Calculations on one impact of a neutral 50 eV Ar atom on chlorine-terminated silicon (100) in the 2×1 reconstruction (one Cl at each end of every dimer) (incident at 75° from the normal, on a line that passes 0.97 Å from Cl 1.9 Å above the top and 0.70 Å from Cl 1.9 Å above the top, slab at 0 K, depths below the host's highest atom, negative above it) with r2SCAN molecular dynamics (remark: one trajectory, not a mean) yield an E_kin of the slab at 537.4 fs of 1.47 eV.